ZnInGaO4 in R3m, Y on In's site | DD-RSH-CAM (remark: this charge state isn't settled) | closest yttrium–oxygen distance, charge state +2 2.15 Å | off-center displacement of Y (charge state +2) 0.38 Å
anatase titanium dioxide in #141, Y substitutional on Ti (Y_{Ti}) | DFT-r2SCAN | closest yttrium–oxygen distance, charge state +2 2.09 Å | off-center displacement of Y (charge state +2) 0.12 Å | closest yttrium–oxygen distance, charge state +1 2.13 Å | off-center displacement of Y (charge state +1) 0.13 Å